Simulation summary

According to r2SCAN, Li in the Ni matrix (T = 600 K) has a ΔG_seg at grain boundaries of -0.231 eV, a most negative segregation energy of -0.256 eV and a solute misfit volume of -0.088 Å³.

According to r2SCAN, W in the Ag matrix (T = 800 K) has a ΔG_seg at grain boundaries of -0.023 eV, a most negative segregation energy of -0.082 eV and a solute misfit volume of -0.340 Å³.

At the r2SCAN level, Sc in Cu at 450 K shows a ΔG_seg at grain boundaries of -0.858 eV, a most negative segregation energy of -0.983 eV and a solute misfit volume of 9.34 Å³.

At the r2SCAN level, Zn in the Cu matrix (T = 750 K) shows a ΔG_seg at grain boundaries of -0.141 eV, a most negative segregation energy of -0.183 eV and a solute misfit volume of 1.91 Å³.

According to r2SCAN, Tl in the Cu matrix (T = 800 K) has a ΔG_seg at grain boundaries of -0.687 eV, a most negative segregation energy of -1.13 eV and a solute misfit volume of 12.2 Å³.

At the r2SCAN level, Au in the Cu matrix (T = 750 K) shows a ΔG_seg at grain boundaries of -0.305 eV, a most negative segregation energy of -0.631 eV and a solute misfit volume of 7.04 Å³.

According to r2SCAN, Cd in Cu at 700 K has a ΔG_seg at grain boundaries of -0.491 eV, a most negative segregation energy of -0.812 eV and a solute misfit volume of 8.48 Å³.

According to r2SCAN, Co in the Cu matrix (T = 500 K) has a ΔG_seg at grain boundaries of -0.061 eV, a most negative segregation energy of -0.074 eV and a solute misfit volume of 0.419 Å³.

At the r2SCAN level, I in Ni at 600 K shows a ΔG_seg at grain boundaries of -1.19 eV, a most negative segregation energy of -1.37 eV and a solute misfit volume of 10.6 Å³.

At the r2SCAN level, C in the Al matrix (T = 850 K) shows a ΔG_seg at grain boundaries of -0.461 eV, a most negative segregation energy of -0.771 eV and a solute misfit volume of 6.55 Å³.

At the r2SCAN level, Sn in Ag at 650 K shows a ΔG_seg at grain boundaries of -0.133 eV, a most negative segregation energy of -0.277 eV and a solute misfit volume of 5.85 Å³.

At the r2SCAN level, Se in the Cu matrix (T = 400 K) shows a ΔG_seg at grain boundaries of -0.884 eV, a most negative segregation energy of -1.11 eV and a solute misfit volume of 7.65 Å³.

At the r2SCAN level, Sn in the Ni matrix (T = 600 K) shows a ΔG_seg at grain boundaries of -0.734 eV, a most negative segregation energy of -1.01 eV and a solute misfit volume of 8.63 Å³.

At the r2SCAN level, Ir in the Al matrix (T = 550 K) shows a ΔG_seg at grain boundaries of -0.634 eV, a most negative segregation energy of -0.826 eV and a solute misfit volume of -7.57 Å³.

According to r2SCAN, P in the Cu matrix (T = 400 K) has a ΔG_seg at grain boundaries of -0.913 eV, a most negative segregation energy of -1.05 eV and a solute misfit volume of 1.30 Å³.

According to r2SCAN, Br in Cu at 550 K has a ΔG_seg at grain boundaries of -1.14 eV, a most negative segregation energy of -1.35 eV and a solute misfit volume of 11.8 Å³.

At the r2SCAN level, C in Cu at 750 K shows a ΔG_seg at grain boundaries of -0.721 eV, a most negative segregation energy of -0.960 eV and a solute misfit volume of 9.58 Å³.

At the r2SCAN level, V in the Cu matrix (T = 700 K) shows a ΔG_seg at grain boundaries of -0.327 eV, a most negative segregation energy of -0.405 eV and a solute misfit volume of 3.91 Å³.

At the r2SCAN level, Cr in the Ni matrix (T = 550 K) shows a ΔG_seg at grain boundaries of -0.167 eV, a most negative segregation energy of -0.209 eV and a solute misfit volume of 2.39 Å³.

At the r2SCAN level, Ba in Ni at 600 K shows a ΔG_seg at grain boundaries of -2.86 eV, a most negative segregation energy of -3.23 eV and a solute misfit volume of 17.8 Å³.

At the r2SCAN level, Pt in the Cu matrix (T = 450 K) shows a ΔG_seg at grain boundaries of -0.181 eV, a most negative segregation energy of -0.396 eV and a solute misfit volume of 4.86 Å³.

According to r2SCAN, As in the Ag matrix (T = 550 K) has a ΔG_seg at grain boundaries of -0.214 eV, a most negative segregation energy of -0.535 eV and a solute misfit volume of 1.90 Å³.

According to r2SCAN, F in Ag at 500 K has a ΔG_seg at grain boundaries of -0.729 eV, a most negative segregation energy of -0.945 eV and a solute misfit volume of -2.34 Å³.

At the r2SCAN level, Bi in the Cu matrix (T = 750 K) shows a ΔG_seg at grain boundaries of -1.03 eV, a most negative segregation energy of -1.52 eV and a solute misfit volume of 16.3 Å³.

According to r2SCAN, F in Al at 650 K has a ΔG_seg at grain boundaries of -0.759 eV, a most negative segregation energy of -0.688 eV and a solute misfit volume of 4.63 Å³.

At the r2SCAN level, Bi in the Al matrix (T = 550 K) shows a ΔG_seg at grain boundaries of -1.08 eV, a most negative segregation energy of -1.46 eV and a solute misfit volume of 19.3 Å³.

At the r2SCAN level, Y in the Ni matrix (T = 600 K) shows a ΔG_seg at grain boundaries of -1.66 eV, a most negative segregation energy of -1.85 eV and a solute misfit volume of 13.6 Å³.

According to r2SCAN, Sn in the Al matrix (T = 750 K) has a ΔG_seg at grain boundaries of -0.693 eV, a most negative segregation energy of -0.892 eV and a solute misfit volume of 11.1 Å³.

According to r2SCAN, K in Cu at 800 K has a ΔG_seg at grain boundaries of -1.80 eV, a most negative segregation energy of -1.99 eV and a solute misfit volume of 16.7 Å³.

According to r2SCAN, Na in Ag at 800 K has a ΔG_seg at grain boundaries of -0.277 eV, a most negative segregation energy of -0.373 eV and a solute misfit volume of 3.81 Å³.

According to r2SCAN, Os in the Cu matrix (T = 450 K) has a ΔG_seg at grain boundaries of -0.168 eV, a most negative segregation energy of -0.255 eV and a solute misfit volume of 3.76 Å³.

At the r2SCAN level, Hg in the Ni matrix (T = 600 K) shows a ΔG_seg at grain boundaries of -0.817 eV, a most negative segregation energy of -1.20 eV and a solute misfit volume of 9.51 Å³.